Calculations on Rb₂LiAlH₆ [Fm-3m] with SevenNet-l3i5 (machine-learned potential) yield a volume per atom of 13 Å3/atom.
Calculations on Cs₂UI₆ [P-3m1] with WC yield a maximum atom-resolved spin moment of 2.080 μB.
Calculations on Au₂HgSiSe₄ [Pmn2₁] with DFT-r2SCAN yield a volume per atom of 26 Å3/atom.
With DFT-PBEsol, we obtain for AgGa₂S₃I [Cm] a polycrystalline shear modulus in the Voigt-Reuss-Hill approximation of 18.24 GPa, an E_Hill of 47.54 GPa, a Poisson's ratio (Hill) of 0.303, a longitudinal wave velocity of the polycrystalline aggregate of 3.735 km s⁻¹ and a transverse sound velocity v_t of the polycrystalline aggregate of 1.985 km s⁻¹.
Calculations on CsRbIrCl₄Br₂ [I-4m2] (+2.4% equibiaxial strain in (001)) with DFT-r2SCAN yield a D(E) averaged from about 0.2 eV below to about 0.2 eV above E_F of 0.586 states/eV per atom, a spin polarization near the Fermi level of -95.24 %, a maximum atom-resolved spin moment of 0.561 μB, a strain energy of 1.527 meV/atom and a direction-averaged in-plane stress σ_ip (positive for tension) of 0.380 GPa.
With DFT-r2SCAN, we obtain for γ-MoC [P-6m2] (+5.4% shear strain between [0001] and [11-20]) a mean distance to the closest neighbouring atom of 2.145 Å, a smallest first-neighbour distance of molybdenum of 2.145 Å and a maximum first-shell bond length around molybdenum of 2.245 Å.
With DFT-HSE06, we obtain for palmierite-type Ba₃Nb₂O₈ [R-3m] (remark: doubtful) a harmonic mean of the directional hole effective masses of 2.169 m0.
With vdW-DF2, we obtain for ordered W₀.₂₅Mo₀.₇₅Se₂ [P-6m2] a calculated lowest direct bandgap of 0.990 eV.